Computed values

Within DFT-HSE06, a Zn_Ru[0] center (next to 6 Ru, 6 Si and 2 Zn) in monoclinic Ru6ZnSi5 (C2/m, #12) (24-atom cell) is found to have a density of states within about 0.4 eV of the Fermi level of 0.188 states/eV per atom.